Calculated properties

Compound & System & Theory & Remark & Energy to desorb the gaseous product [eV] \\
\hline
amorphous SiO₂ surface with 4.1 OH nm⁻² & etch step (*O)SiF3 + HCl(g) → *OH + SiClF3(g) (HCl breaking the last Si-O back bond; once the site has reacted with 2 HF), four-coordinate silicon site, initial bond distances 1.56, 1.57 and 1.57 Å to fluorine and 1.60 Å to oxygen, 1.45 nm² cell & rev-vdW-DF2//r²SCAN+rVV10 & not checked against measurements; a better way to the gas may need less; one patch of a glass that a learned potential made; one site of one small amorphous model; the surface is metastable, as it has a lower form & 0.33 \\